Calculated properties

HfZrN2 [P-1] was studied in DFT-PBE, where its D(E) averaged from about 0.4 eV below to about 0.4 eV above E_F equals 0.306 states/eV per atom.
orthorhombic Al8Co3Pt5 [Pmmm, orthorhombic] was studied in DFT-PBEsol, where its D(E) averaged from about 0.4 eV below to about 0.4 eV above E_F equals 0.442 states/eV per atom, its electron spin polarization in an energy window around E_F equals -5.65 % and its maximum spin magnetic moment on a single atom equals 0.782 μ_B.
HfMo2N3 [P63/mmc] was studied in DFT-PBE, where its D(E) averaged from about 0.4 eV below to about 0.4 eV above E_F equals 0.347 states/eV per atom.
RbFe2S3 [Cmcm] was studied in DFT-PBEsol, where its D(E) averaged from about 0.4 eV below to about 0.4 eV above E_F equals 0.656 states/eV per atom, its electron spin polarization in an energy window around E_F equals -6.04 % and its maximum spin magnetic moment on a single atom equals 0.296 μ_B.
Within DFT (LDA), lautite (CuAsS) [Pnma] is found to have a D(E) averaged from about 0.4 eV below to about 0.4 eV above E_F of 0.105 states/eV per atom.
orthorhombic Hf2NbO8Zr [Pmm2, orthorhombic] (-2.4% (010) biaxial strain) was studied in DFT (LDA) (remark: doubtful), where its D(E) averaged from about 0.4 eV below to about 0.4 eV above E_F equals 0.245 states/eV per atom.
Within DFT-PBE, spinel nickel cobalt sulfide (uniaxial strain ∥ [110]: +0.8%) is found to have a D(E) averaged from about 0.4 eV below to about 0.4 eV above E_F of 0.537 states/eV per atom.
Within DFT-PBEsol, hexagonal Al3Nb2Ti3 [P63/mcm, hexagonal] ((10-10) biaxial strain, ε_∥ = +1.5%, ε_⊥ = 0) is found to have a D(E) averaged from about 0.4 eV below to about 0.4 eV above E_F of 0.905 states/eV per atom, a total energy per atom referenced to zero strain of 5.176 meV atom⁻¹ and an average in-plane stress (tensile positive) of 3.745 GPa.
trigonal AlHfN3Zr [P3m1, trigonal] (in the unit cell of HfZrCrN3) was studied in DFT (r2SCAN), where its D(E) averaged from about 0.4 eV below to about 0.4 eV above E_F equals 0.182 states/eV per atom.
Within DFT (r2SCAN), orthorhombic CoNi3Si8 [Cmmm, orthorhombic] is found to have a D(E) averaged from about 0.4 eV below to about 0.4 eV above E_F of 0.179 states/eV per atom.
monoclinic Hg2Se3Sn4Te3 [P2/m, monoclinic] (external pressure of 4 GPa) was studied in optB88-vdW, where its D(E) averaged from about 0.4 eV below to about 0.4 eV above E_F equals 0.304 states/eV per atom.
Within DFT-PBEsol, orthorhombic dimolybdenum carbide [Pbcn, orthorhombic] (external pressure of 7.5 GPa) is found to have a D(E) averaged from about 0.4 eV below to about 0.4 eV above E_F of 0.546 states/eV per atom.
Within DFT (LDA), orthorhombic Hf3Si8Ti5 [Pmm2, orthorhombic] (external pressure of 20 GPa) is found to have a D(E) averaged from about 0.4 eV below to about 0.4 eV above E_F of 0.453 states/eV per atom.
Fe2SnSi [P-6m2] (at 6 GPa) was studied in DFT-PBEsol, where its D(E) averaged from about 0.4 eV below to about 0.4 eV above E_F equals 0.894 states/eV per atom, its electron spin polarization in an energy window around E_F equals -59.55 % and its maximum spin magnetic moment on a single atom equals 1.114 μ_B.
WSeTe [Pm] (-1% biaxial strain in the (001) plane) was studied in DFT-PBE, where its D(E) averaged from about 0.4 eV below to about 0.4 eV above E_F equals 0.289 states/eV per atom.
trigonal Al10NbW [P312, trigonal] was studied in vdW-DF (remark: doubtful), where its D(E) averaged from about 0.4 eV below to about 0.4 eV above E_F equals 0.290 states/eV per atom.